crystal, space group, system, method, remark, substitution energy E_sub [eV]
C15 Ir2Sc, Fd-3m, "Hf at the Sc position (Hf(Sc)), 1 out of 8", MS2, doubtful: it includes the strain energy of another functional's geometry, 0.19
V2WFe, Fm-3m, "Nb substituting for V, 1 in 16", r2SCAN-L, doubtful: it includes the strain energy of another functional's geometry, 0.51
Bi2SnPd6, Cm, "Ga at the Sn position (Ga(Sn)), 1 out of 4", r2SCAN, -, 0.14
Ti8C4N3O, R-3m, "Cl at the C position (Cl(C)) (site 1 of 2), 1 out of 8", r2SCAN, -, 3.18
Ag2RhSr5, P-1, "Ru at the Rh position (Ru(Rh)), 1 out of 4", LDA, doubtful: it includes the strain energy of another functional's geometry, 1.81
PtCo2Hf5, Fmmm, "Ag at the Pt position (Ag(Pt)), 1 out of 4", r2SCAN, -, 2.35
RhNb, P4/mmm, "Sc at the Nb position (Sc(Nb)), 1 out of 16", HSE06, doubtful: it includes the strain energy of another functional's geometry, -0.65
PtSn2HfS8, P3m1, "Br at the S position (Br(S)) (site 6 of 8), 1 out of 24", rVV10, doubtful, -0.06
CuScBaSe3, Cmcm, "I at the Se position (I(Se)) (4-fold site), 1 out of 18", r2SCAN+SOC, doubtful: it includes the strain energy of another functional's geometry, 1.77
L12 Pt3In, Pm-3m, "Ta substituting for In, 1 in 8", r2SCAN+SOC, -, -2.17
Sn4SeTe3, P2/c, "N at the Se position (N(Se)), 1 out of 4", TM, doubtful: it includes the strain energy of another functional's geometry, 2.31
Cu6CaO8, Fm-3m, "N at the O position (N(O)), 1 out of 32", PBEsol, -, 3.24
Ga2B5N6As, Cm, "Cd substituting for Ga (3-fold site), 1 in 6", PBEsol, doubtful, 2.32
B11 AuTi, P4/nmm, "Sc at the Au position (Sc(Au)), 1 out of 16", LDA, doubtful: it includes the strain energy of another functional's geometry, 1.01
Sn3ZrSe8, P-1, "S at the Se position (S(Se)) (site 1 of 4), 1 out of 16", r2SCAN+rVV10, -, -0.28
Y4S3O4, Amm2, "F substituting for O (site 2 of 3), 1 in 12", SevenNet-0 (machine-learned potential), -, -0.69